Q: What does r2SCAN give for Mo_Ge in rutile GeO₂ (P4₂/mnm) (net magnetization 0 μB (q = +2), 1 μB (q = +1)) (remark: such values missed their lab check)?
A: The lattice relaxation energy in charge state +2, starting from the relaxed structure of charge state +1 is 0.76 eV, the electron–phonon coupling strength (Huang–Rhys factor) in charge state +2, from the geometry of charge state +1 is 17, the ħΩ (charge +2, +2/+1 configuration coordinate) is 33 meV, the lattice relaxation energy in charge state +1, starting from the relaxed structure of charge state +2 is 0.93 eV, the electron–phonon coupling strength (Huang–Rhys factor) in charge state +1, from the geometry of charge state +2 is 20 and the ħΩ (charge +1, +2/+1 configuration coordinate) is 36 meV.